| compound | space group | theory | result |
|---|---|---|---|
| Y₂IrAuAl₄ | Amm2, No. 38 | r²SCAN | minimum Ir–Al interatomic distance 2.55 Å; minimum Au–Al interatomic distance 2.61 Å; minimum Y–Ir interatomic distance 2.90 Å; minimum Y–Au interatomic distance 2.94 Å |
| C18H14N2O4S | P-1 | r2SCAN+rVV10 | minimum H–O interatomic distance 1.05 Å; minimum C–H interatomic distance 1.08 Å; minimum C–O interatomic distance 1.22 Å; minimum C–N interatomic distance 1.34 Å; shortest C–C bond length 1.38 Å; minimum C–S interatomic distance 1.75 Å |
| Zn4Ta2O9 | P-1 | r²SCAN | minimum Ta–O interatomic distance 1.89 Å; minimum Zn–O interatomic distance 1.90 Å |
| Mn2TaGe | I4/mmm | r²SCAN | shortest Mn–Mn bond length 2.68 Å; minimum Ta–Ge interatomic distance 2.68 Å |
| Cu₁₁Ga₉ | C2/m, No. 12 | r²SCAN | minimum Cu–Ga interatomic distance 2.41 Å; shortest Cu–Cu bond length 2.42 Å |
| Ba₃Pd₄In₇ | C2/m, No. 12 | r²SCAN | minimum Pd–In interatomic distance 2.74 Å; minimum Ba–Pd interatomic distance 3.25 Å |
| Rb2MgNpS4 | P2/m | r2SCAN+rVV10 | minimum Np–S interatomic distance 2.66 Å; minimum Mg–S interatomic distance 2.68 Å; minimum Rb–S interatomic distance 3.27 Å |
| Rb₅PuO₄ | P1̄, No. 2 | r2SCAN+rVV10 | minimum Pu–O interatomic distance 2.12 Å; minimum Rb–O interatomic distance 2.64 Å |
| FeCo₆Ga₃ | P2₁/m, No. 11 | r²SCAN | shortest Co–Co bond length 2.42 Å; minimum Fe–Co interatomic distance 2.42 Å; minimum Co–Ga interatomic distance 2.44 Å |
| SrCuGa₃ | I4mm, No. 107 | r²SCAN | minimum Cu–Ga interatomic distance 2.48 Å; minimum Sr–Ga interatomic distance 3.22 Å |
| EuY2Se4 | Pnma | r2SCAN+rVV10 | minimum Y–Se interatomic distance 2.79 Å; minimum Eu–Se interatomic distance 3.14 Å |
| SrInI₂Br | Cmcm, No. 63 | r2SCAN+rVV10 | minimum Sr–Br interatomic distance 3.02 Å; minimum In–Br interatomic distance 3.24 Å; minimum Sr–I interatomic distance 3.26 Å |